{"compound": "calcium platinum hydride (Ca2PtH4)", "space_group": "I4/mmm, #139", "method": "mBEEF", "remark": "doubtful: the gap is so narrow that the bands may be inverted", "hole effective mass (harmonic mean over directions) [m_e]": 0.296}
{"compound": "Ta-Ti-W compound Ta2TiW5", "space_group": "Pmm2, #25", "method": "DFT (PBEsol)", "calculated band gap [eV]": 0.00}